CdHg2Zn2Se5 (R3m), (11-20) surface, 8.4 Å film by r2SCAN+rVV10 => E_surf 0.36 J/m²
PtPd3 (P-6m2, No. 187), gold-for-platinum substitution, 25% Au substitution by PBEsol => density of states within about 0.4 eV of the Fermi energy 1.649 states/eV per atom
Ba5Ga5Si (P-6m2, No. 187), neutral missing gallium atom (4-fold site), 33 atoms per supercell, pure elements as reference by r2SCAN+SOC (remark: doubtful: it includes the strain energy of another functional's geometry) => ΔEf 1.57 eV
PdAu4In (C2/m, No. 12), (100) facet, 8.7 Å thick layer by r2SCAN+SOC (remark: doubtful) => density of states within about 0.2 eV of the Fermi energy 0.474 states/eV per atom
C14 Laves phase GdOs2, (10-10) facet, 13.7 Å thick layer by r2SCAN => magnetic moment 2.28 Bohr magnetons per atom
ordered Sn0.5Ge0.5 (P63mc, No. 186) by LDA => density of states within about 0.2 eV of the Fermi energy 0.050 states/eV per atom
YScAuAg (F-43m, No. 216), (110) facet, 7.4 Å thick layer by HISS => workfunction 3.41 eV
ordered Hf0.5Zr0.5WAg (Imma, No. 74) by PBEsol => bulk modulus B0 173 GPa
In3BiTe (P21/m, No. 11) by vdW-DF-cx (remark: doubtful: it includes the strain energy of another functional's geometry) => E_f -0.06 eV per atom
Ti8MnCu3 (P4/mmm), Cd substituting for Cu (site 1 of 2), 1 in 12 by SevenNet-0 (machine-learned potential) => substitution energy 0.72 eV
YSc2N3 (P4/nmm, No. 129), (100) facet, 4.9 Å thick layer by r2SCAN => electron affinity χ 3.06 eV
Ni2AgCuIn8 (P422) by OFR2 => density of states within about 0.4 eV of the Fermi energy 0.449 states/eV per atom
ZrPd2Al5 (I4/mmm, No. 139) by PBEsol => E_f -0.73 eV per atom
Hf2TiS2Se4 (P-1, No. 2) by rVV10 => mean atomic volume 23.8 Å³ per atom
Nb3WMo4 (P4/mmm), Ti substituting for W, 1 in 4 by r2SCAN => cell parameter a 3.204 angstrom, c-axis lattice parameter 12.81 angstrom, average nearest-neighbor distance at the 8-coordinate dopant site 2.757 angstrom, per-atom volume change ΔV/V0 -0.078 %
CaLa (P4/nmm), (110) surface, 10.5 Å film by WC (remark: doubtful) => density of states within about 0.2 eV of the Fermi energy 1.458 states/eV per atom
Co3Rh2NiAl6 (Immm) by HISS => density of states within about 0.4 eV of the Fermi energy 0.293 states/eV per atom
Sc3Ir2Co (Cmmm, No. 65), (010) facet, 13.4 Å thick layer by r2SCAN => workfunction 4.16 eV
LiLuS2 (I41/amd) by MS0 => E_f -1.97 eV per atom
Zr2VCN2 (Imm2, No. 44), (010) facet, 6.7 Å thick layer by AM05 => magnetic moment 0.05 Bohr magnetons per atom
Cs2MgBr3Cl (Immm) by revPBE0 => Voigt–Reuss–Hill shear modulus 6.76 GPa, Young's modulus (Voigt–Reuss–Hill average) 17.17 GPa, maximum zone-centre phonon frequency ω_max of the modelled cell 220.2 1/cm, alloy formation enthalpy from the I4/mmm parent compounds Cs2MgCl4 and Cs2MgBr4 -2.505 meV/atom, νH 0.270, longitudinal wave speed cL in a polycrystal 2.458 km s⁻¹
Ru3Sn7 (Im-3m, No. 229), osmium-for-ruthenium substitution, on 1 of 12 sublattice sites by MS1 (remark: doubtful: it includes the strain energy of another functional's geometry) => substitution energy 0.85 eV
Sc5ZrN6 (C2/m), (010) surface, 4.8 Å film by LDA => workfunction 3.14 eV
Nb2O3 (C2/c, No. 15), (001) facet, 9.2 Å thick layer by HSE06 => theoretical bandgap 0.00 eV
GaAlNAs (Pmn21, No. 31), (100) facet, 3.5 Å thick layer by r2SCAN => ionization potential 5.74 eV
LiSr4Fe3O12 (Im-3m, No. 229), neutral missing oxygen atom (next to 1 Fe), 40-atom host supercell by r2SCAN (remark: doubtful) => total spin magnetic moment of the cell 20.34 μ_B
FeCl3 (P1, No. 1), manganese-for-iron substitution (site 1 of 2), on 1 of 8 sublattice sites by HSE06+D3(BJ) (remark: doubtful: it includes the strain energy of another functional's geometry) => substitution energy -0.11 eV
Ru2Rh2Co5 (Imm2, No. 44) by r2SCAN => E_f 0.12 eV per atom
CdZn5S5Se (Cm, No. 8), chlorine-for-sulfur substitution (site 1 of 5), on 1 of 15 sublattice sites by HSE06 => theoretical largest gap near EF 1.956 eV, theoretical energy of the lowest unoccupied state relative to the highest occupied state 0.000 eV
TaWS3Se (Cm, No. 8) by r2SCAN+D3(BJ) => average interlayer distance d 6.186 angstrom
LaCu6Si2 (P4/mmm) by HSE06 => C33 178.4 GPa, C44 71.01 GPa, νH 0.282
Ti2Ta2Zn (Fmmm, No. 69), (010) facet, 4.3 Å thick layer by PBEsol => workfunction 4.28 eV